First-principles data

Q: What does LDA give for a neutral H interstitial in GeSiC (P1) (48-atom cell)?
A: The density of states within about 0.4 eV of the Fermi level is 0.111 states/eV per atom.

Task: estimate the PBEsol result for Sn substituting for Pb in Cs2PbCrCl6 (I4/m) (1 in 4).
Answer: density of states within about 0.4 eV of the Fermi level 0.202 states/eV per atom, spin polarisation near the Fermi level 100 %, net spin moment of the cell 16 μB and largest spin moment on one atom 3.441 μB

Q: What does r²SCAN+SOC give for a P dopant on an As site in Cu3AsSe4 (P-43m) (1 in 8)?
A: The density of states within about 0.4 eV of the Fermi level is 0.406 states/eV per atom.

Task: estimate the PBEsol result for a neutral vacant Pt site (next to 8 Ni and 4 Pt) in Fe2Pt5Ni5 (C2/m) (36-atom cell).
Answer: density of states within about 0.4 eV of the Fermi level 1.222 states/eV per atom, spin polarisation near the Fermi level -34.11 %, net spin moment of the cell 31.78 μB and largest spin moment on one atom 2.969 μB

Task: estimate the HSE06 result for a Na dopant on a Si site in hexagonal yttrium disilicide (4.17% Na).
Answer: density of states within about 0.4 eV of the Fermi level 0.402 states/eV per atom

Task: estimate the r2SCAN result for a Si dopant on a C site (next to 1 Hf and 5 Ti) in Hf2Ti3C4 (C2/m) (1 in 12).
Answer: density of states within about 0.4 eV of the Fermi level 0.282 states/eV per atom

Q: What does r²SCAN+D3(BJ) give for Sc8AsP3Se4 (R-3m)?
A: The density of states within about 0.4 eV of the Fermi level is 0.391 states/eV per atom.

Task: estimate the PBEsol result for neutral Y on the Rh site in Y2Rh3Si (R-3m) (24-atom cell).
Answer: density of states within about 0.4 eV of the Fermi level 0.538 states/eV per atom

Q: What does BEEF-vdW give for a neutral vacant Nb site (12-fold site) in Nb4Ru5Ir (P-1) (30-atom cell)?
A: The density of states within about 0.4 eV of the Fermi level is 0.753 states/eV per atom.

Q: What does PBEsol give for TaZn3 (P63/mmc)?
A: The density of states within about 0.4 eV of the Fermi level is 0.345 states/eV per atom.

Task: estimate the BEEF-vdW result for a Ge dopant on a Si site in Zr3C2Si (P63/mmc) (1 in 8).
Answer: density of states within about 0.4 eV of the Fermi level 0.295 states/eV per atom

Task: estimate the vdW-DF2 result for a Nb dopant on a W site (site 2 of 2) in W2MoVSe8 (Pmm2) (1 in 4).
Answer: density of states within about 0.4 eV of the Fermi level 0.575 states/eV per atom